Zr2V3Ni (space group P63/mmc) by G0W0 from r2SCAN => excited-electron lifetime at 2 eV from one-shot GW 4.7 fs, λ_IMFP of electrons at an energy of 2 eV (G0W0) 0.6 nm, λ_IMFP of electrons at an energy of 5 eV (G0W0) 0.3 nm, quasihole lifetime at 2 eV from one-shot GW 4.1 fs, hot-hole inelastic mean free path λh at 2 eV from one-shot GW 0.5 nm
orthorhombic Mn₂Pt₅Ge (manganese platinum germanide) (space group Pbam, #55) by r2SCAN+rVV10 => largest local moment 4.13 μB, saturation magnetization 0.00 T, magnitude of the spin polarization at the Fermi level 0.00 %, energy of the lowest non-ferromagnetic order relative to the ferromagnetic state -45 meV per magnetic atom